Computed values

Calculations on an O atom (neighbours Ga at 1.87 Å (which has 4 O), Zn at 1.90 Å (3 O), Zn at 1.99 Å (4 O), In at 2.36 Å (5 O); 2.94 Å from the defect) at an O vacancy (charge +2; the missing O was bonded to 1 Ga and 2 Zn; nearest metals Zn at 2.6 Å, Zn at 2.8 Å, Zn at 2.9 Å, Ga at 2.9 Å and Ga at 3.5 Å) in amorphous InGaZnO$_{4}$ with DFT (r2SCAN) (remark: such values missed their lab check; a learned potential made the glass) yield a quadrupole coupling C_Q of ¹⁷O of 2.23 MHz and a field-gradient asymmetry η of 0.40.